Simulation summary

RPBE + transition-state theory with a kT/h prefactor run on normal Ga-O bond near the interface of a-HfO2 on a-InGaZnO4, 1.4 Å into the amorphous InGaZnO4 from interface 2, total charge 0, reaction: among the atoms of Ga-O + H2, a step that breaks Ga-O and H-H and forms Ga-O, In-H, Zn-O and O-H (remark: one path at one site in one model; a more direct path may be much lower; not checked against measurements) finished: log10 of the zero-point-corrected forward rate per second (at 125 °C) = 3.4, log10 of the zero-point-corrected forward rate per second (at 400 °C) = 7.5, log10 of the zero-point-corrected reverse rate per second (at 125 °C) = 2.6, log10 of the zero-point-corrected reverse rate per second (at 400 °C) = 7.0
HISS + transition-state theory with a kT/h prefactor run on ordinary oxygen site in the vicinity of the interface of amorphous HfO2 on amorphous In2O3, 5.4 Å into the amorphous HfO2 from interface 1, total charge +1, reaction: O-H → H on another O, sought towards the channel's middle (remark: one path at one site in one model; not checked against measurements) finished: log10 of the zero-point-corrected forward rate per second (at 125 °C) = 8.3, log10 of the zero-point-corrected forward rate per second (at 400 °C) = 10.4, log10 of the zero-point-corrected reverse rate per second (at 125 °C) = 3.5, log10 of the zero-point-corrected reverse rate per second (at 400 °C) = 7.5
HSE06 + transition-state theory with a kT/h prefactor run on O vacancy near the amorphous La2O3/amorphous SiO2 interface, 0.5 Å into the amorphous La2O3 from interface 1, total charge +2, reaction: H in the O vacancy + H on a nearby anion → the vacancy + H2 (remark: one path at one site in one model; more than one step, with one saddle converged; not checked against measurements) finished: log10 of the zero-point-corrected forward rate per second (at 125 °C) = -31.4, log10 of the zero-point-corrected forward rate per second (at 400 °C) = -13.1
r2SCAN+rVV10 + transition-state theory with a kT/h prefactor run on vacant O site near the boundary between non-crystalline SiO2 and non-crystalline InGaZnO4 (model 2), 5.4 Å into the amorphous SiO2 from interface 1, total charge 0, reaction: Si-Si + NH3 → Si-NH2 + H-Si (remark: one path at one site in one model; not checked against measurements) finished: log10 of the zero-point-corrected forward rate per second (at 125 °C) = -16.9, log10 of the zero-point-corrected forward rate per second (at 400 °C) = -4.5, log10 of the zero-point-corrected reverse rate per second (at 125 °C) = -10.9, log10 of the zero-point-corrected reverse rate per second (at 400 °C) = -1.0
r2SCAN + transition-state theory with a kT/h prefactor run on a Si dangling bond (backed by three O) near the interface of SiO2 on Si(001) (model 3), 3.6 Å into the amorphous SiO2 from interface 2, total charge 0, reaction: Si• + H2 → Si-H + H (remark: one path at one site in one model; the same calculation in HSE06 missed its lab check) finished: log10 of the zero-point-corrected forward rate per second (at 125 °C) = 8.6, log10 of the zero-point-corrected forward rate per second (at 400 °C) = 10.6
HSE06 + transition-state theory with a kT/h prefactor run on N vacancy near the interface of Si3N4 on the polar faces of Al0.25Ga0.75N, 1.4 Å into the amorphous Si3N4 from interface 2, the N face, (000-1), of Al0.25Ga0.75N against Si3N4, total charge +2, reaction: H in the N vacancy → the vacancy + H on a nearby anion (remark: one path at one site in one model; not checked against measurements) finished: log10 of the zero-point-corrected forward rate per second (at 125 °C) = -0.2, log10 of the zero-point-corrected forward rate per second (at 400 °C) = 5.4, log10 of the zero-point-corrected reverse rate per second (at 125 °C) = -18.1, log10 of the zero-point-corrected reverse rate per second (at 400 °C) = -5.2
RPBE + transition-state theory with a kT/h prefactor run on trivalent silicon defect (neighbors: 2 Ge + 1 Si) near the interface of Si-lattice-matched strained Si0.75Ge0.25(001) with a HfO2-on-SiO2 dielectric, 0.6 Å into the Si0.75Ge0.25 from interface 4, the lower (001) face of Si0.75Ge0.25 against SiO2, total charge 0, reaction: Si-F + H2O → Si-OH + HF (remark: one path at one site in one model; not checked against measurements) finished: log10 of the zero-point-corrected forward rate per second (at 125 °C) = -4.4, log10 of the zero-point-corrected forward rate per second (at 400 °C) = 2.9, log10 of the zero-point-corrected reverse rate per second (at 125 °C) = -2.0, log10 of the zero-point-corrected reverse rate per second (at 400 °C) = 4.3
HSE06 + transition-state theory with a kT/h prefactor run on regular Si-Ge bond near the interface of SiO2 on Ge(001), 0.2 Å into the amorphous SiO2 from interface 2, total charge 0, reaction: Si-Ge + H2 → Si-H + H-Ge (remark: one path at one site in one model; the reactants have a lower arrangement; not checked against measurements) finished: log10 of the zero-point-corrected forward rate per second (at 125 °C) = -14.3, log10 of the zero-point-corrected forward rate per second (at 400 °C) = -3.0
HSE06 + transition-state theory with a kT/h prefactor run on near-interface Si dangling-bond defect backed by one N and two C at nitrided SiO2 on 4H-SiC(11-20), 0.6 Å into the 4H-SiC from interface 2, total charge +1, reaction: Si-H + H in a bond of the channel → bare Si + H2 (remark: one path at one site in one model; the bonds that change differ from those named; this method missed its lab check) finished: log10 of the zero-point-corrected forward rate per second (at 125 °C) = 2.3, log10 of the zero-point-corrected forward rate per second (at 400 °C) = 6.9, log10 of the zero-point-corrected reverse rate per second (at 125 °C) = -0.3, log10 of the zero-point-corrected reverse rate per second (at 400 °C) = 5.3
HISS + transition-state theory with a kT/h prefactor run on O vacancy near the interface of SiO2 on Si-strained Si0.75Ge0.25(001), 0.1 Å into the amorphous SiO2 from interface 1, total charge 0, reaction: Si-Si + H2O → Si-OH + H-Si (remark: one path at one site in one model; not checked against measurements) finished: log10 of the zero-point-corrected forward rate per second (at 125 °C) = -6.3, log10 of the zero-point-corrected forward rate per second (at 400 °C) = 1.8, log10 of the zero-point-corrected reverse rate per second (at 125 °C) = -24.1, log10 of the zero-point-corrected reverse rate per second (at 400 °C) = -8.8
HSE06 + transition-state theory with a kT/h prefactor run on O vacancy near the amorphous Al2O3/amorphous InGa3Zn2O8 interface, 2.6 Å into the amorphous InGa3Zn2O8 from interface 1, total charge 0, reaction: the O vacancy + H2 → 2 H on its cations (remark: one path at one site in one model; not checked against measurements) finished: log10 of the zero-point-corrected forward rate per second (at 125 °C) = 0.3, log10 of the zero-point-corrected forward rate per second (at 400 °C) = 5.7, log10 of the zero-point-corrected reverse rate per second (at 125 °C) = -2.0, log10 of the zero-point-corrected reverse rate per second (at 400 °C) = 4.3
HSE06 + transition-state theory with a kT/h prefactor run on As dangling bond (backed by one Al, one Ga and one In) near the interface of Al2O3 on As-terminated In0.5Ga0.5As(001), 1.0 Å into the In0.5Ga0.5As from interface 2, the lower As-terminated (001) face of In0.5Ga0.5As against Al2O3, total charge 0, reaction: As• + H2 → As-H + H (remark: one path at one site in one model; the dangling bond's spin starts on another atom; the released atom ends up bonded, not free; not checked against measurements) finished: log10 of the zero-point-corrected forward rate per second (at 125 °C) = 2.7, log10 of the zero-point-corrected forward rate per second (at 400 °C) = 7.1
r2SCAN + transition-state theory with a kT/h prefactor run on DB_N (back bonds to two Ga and one Al) near the interface of Al2O3 with (0001)-oriented Al0.25Ga0.75N, 1.1 Å into the Al0.25Ga0.75N from interface 2, the N face, (000-1), of Al0.25Ga0.75N against Al2O3, total charge +1, reaction: among the atoms of N-H + H on an anion, a step that breaks N-H and O-H and forms N-H and O-H (remark: one path at one site in one model; a more direct path may be much lower; more than one step, with one saddle converged; not checked against measurements) finished: log10 of the zero-point-corrected forward rate per second (at 125 °C) = 5.9, log10 of the zero-point-corrected forward rate per second (at 400 °C) = 9.0, log10 of the zero-point-corrected reverse rate per second (at 125 °C) = 5.9, log10 of the zero-point-corrected reverse rate per second (at 400 °C) = 9.0
r2SCAN + transition-state theory with a kT/h prefactor run on a regular O atom near the interface of amorphous Al2O3 on amorphous InGaZn4O7, 5.1 Å into the amorphous Al2O3 from interface 2, total charge +1, reaction: O-H → H on another O, sought towards the channel's middle (remark: one path at one site in one model; not checked against measurements) finished: log10 of the zero-point-corrected forward rate per second (at 125 °C) = -5.9, log10 of the zero-point-corrected forward rate per second (at 400 °C) = 2.0
r2SCAN+rVV10 + transition-state theory with a kT/h prefactor run on intact Si–Si bond close to the Si4O5N2/Si(001) interface, 0.1 Å into the amorphous Si4O5N2 from interface 2, total charge 0, reaction: Si-Si + H2 → Si-H + H-Si (remark: one path at one site in one model; more than one step, with one saddle converged; not checked against measurements) finished: log10 of the zero-point-corrected forward rate per second (at 125 °C) = -12.9, log10 of the zero-point-corrected forward rate per second (at 400 °C) = -2.1, log10 of the zero-point-corrected reverse rate per second (at 125 °C) = 2.9, log10 of the zero-point-corrected reverse rate per second (at 400 °C) = 7.2
r2SCAN + transition-state theory with a kT/h prefactor run on an N vacancy near the interface of Si3N4 on Si(001), 2.1 Å into the amorphous Si3N4 from interface 1, total charge +1, reaction: among the atoms of the N vacancy + H2, a step that breaks Si-Si and H-H and forms Si-H and Si-H (remark: one path at one site in one model; a more direct path may be much lower; not checked against measurements) finished: log10 of the zero-point-corrected forward rate per second (at 125 °C) = -2.6, log10 of the zero-point-corrected forward rate per second (at 400 °C) = 4.0, log10 of the zero-point-corrected reverse rate per second (at 125 °C) = -15.2, log10 of the zero-point-corrected reverse rate per second (at 400 °C) = -3.5
HISS + transition-state theory with a kT/h prefactor run on O vacancy near the interface of monoclinic HfO2(001) on amorphous SiO2, 0.7 Å into the monoclinic HfO2 from interface 1, total charge +1, reaction: H in the O vacancy → the vacancy + H on a nearby anion (remark: one path at one site in one model; not checked against measurements) finished: log10 of the zero-point-corrected forward rate per second (at 125 °C) = -33.6, log10 of the zero-point-corrected forward rate per second (at 400 °C) = -14.4
r2SCAN+rVV10 + transition-state theory with a kT/h prefactor run on a Ge dangling bond (backed by two O and one Ge) near the interface of GeO2 on Ge(001) (model 2), 1.1 Å into the amorphous GeO2 from interface 1, total charge 0, reaction: Ge• + H2 → Ge-H + H (remark: one path at one site in one model; not checked against measurements) finished: log10 of the zero-point-corrected forward rate per second (at 125 °C) = -2.4, log10 of the zero-point-corrected forward rate per second (at 400 °C) = 4.1
HISS + transition-state theory with a kT/h prefactor run on a regular Al-O bond near the interface of amorphous HfO2 on amorphous Al2O3, 0.3 Å into the amorphous Al2O3 from interface 2, total charge 0, reaction: Al-O + H2O → Al-OH + H-O (remark: one path at one site in one model; not checked against measurements) finished: log10 of the zero-point-corrected forward rate per second (at 125 °C) = 4.3, log10 of the zero-point-corrected forward rate per second (at 400 °C) = 8.1
r2SCAN + transition-state theory with a kT/h prefactor run on O vacancy near the amorphous Al2O3/amorphous In3GaZn2O8 interface, 0.4 Å into the amorphous Al2O3 from interface 2, total charge +2, reaction: H in the O vacancy + H on a nearby anion → the vacancy + H2 (remark: one path at one site in one model; not checked against measurements) finished: log10 of the zero-point-corrected forward rate per second (at 125 °C) = 4.9, log10 of the zero-point-corrected forward rate per second (at 400 °C) = 8.4, log10 of the zero-point-corrected reverse rate per second (at 125 °C) = 9.7, log10 of the zero-point-corrected reverse rate per second (at 400 °C) = 11.2
HSE06 + transition-state theory with a kT/h prefactor run on Ga dangling bond with two As and one O back-bond near the Al2O3/Ga-terminated GaAs(001) interface, 0.8 Å into the GaAs from interface 1, the upper cation-terminated (001) face of GaAs against Al2O3, total charge +1, reaction: Ga-H + H on an anion → bare Ga + H2 (remark: one path at one site in one model; not checked against measurements) finished: log10 of the zero-point-corrected forward rate per second (at 125 °C) = 4.3, log10 of the zero-point-corrected forward rate per second (at 400 °C) = 8.1
HSE06+D3(BJ) + transition-state theory with a kT/h prefactor run on O-Hf2 dangling bond near the amorphous-HfO2/monolayer-WSe2 heterointerface, 1.5 Å into the amorphous HfO2 from interface 1, total charge 0, reaction: O-H + H′2 → O-H′ + HH′ (remark: one path at one site in one model; not checked against measurements) finished: log10 of the zero-point-corrected forward rate per second (at 125 °C) = -10.4, log10 of the zero-point-corrected forward rate per second (at 400 °C) = -0.7, log10 of the zero-point-corrected reverse rate per second (at 125 °C) = -9.8, log10 of the zero-point-corrected reverse rate per second (at 400 °C) = -0.3
r2SCAN + transition-state theory with a kT/h prefactor run on ordinary oxygen site in the vicinity of the interface of amorphous HfO2 on amorphous In3GaZn2O8, 1.7 Å into the amorphous In3GaZn2O8 from interface 1, total charge +1, reaction: O-H → H on another O, sought towards the channel's middle (remark: one path at one site in one model; not checked against measurements) finished: log10 of the zero-point-corrected forward rate per second (at 125 °C) = 4.4, log10 of the zero-point-corrected forward rate per second (at 400 °C) = 8.1
RPBE + transition-state theory with a kT/h prefactor run on •Si≡N3 defect near the interface of Si3N4 on polar-face GaN, 1.0 Å into the amorphous Si3N4 from interface 2, the N face, (000-1), of GaN against Si3N4, total charge 0, reaction: Si-H + H′2 → Si-H′ + HH′ (remark: one path at one site in one model; not checked against measurements) finished: log10 of the zero-point-corrected forward rate per second (at 125 °C) = -7.0, log10 of the zero-point-corrected forward rate per second (at 400 °C) = 1.4, log10 of the zero-point-corrected reverse rate per second (at 125 °C) = -16.5, log10 of the zero-point-corrected reverse rate per second (at 400 °C) = -4.3